First-principles data

crystal & theory & remark & log10 of the high-pressure rate constant in s⁻¹ (200 °C) & log10 of the high-pressure rate constant in s⁻¹ (300 °C) & log10 of the high-pressure rate constant in s⁻¹ (400 °C) \\
\hline
gas-phase reaction PH2(OiPr) → PH2(OH) + propene & transition-state theory on ωB97M-V//PBE0-D3(BJ) & not checked against measurements & -13.5 & -8.7 & -5.3 \\
the gas-phase reaction Zr(NiPr2)4 → Zr(NHiPr)(NiPr2)3 + propene & transition-state theory on PBE0-D3(BJ) & not checked against measurements & -16.1 & -11.0 & -7.4 \\
the gas-phase reaction Al(iBu)3 → AlH(iBu)2 + Me2C=CH2 & transition-state theory on ωB97M(2)//PBE0-D3(BJ) & not checked against measurements & 1.0 & 3.3 & 4.9 \\
gas-phase reaction GaH2(SH) → GaH + H2S & transition-state theory on ωB97M-V//PBE0-D3(BJ) & not checked against measurements & -12.7 & -8.0 & -4.7 \\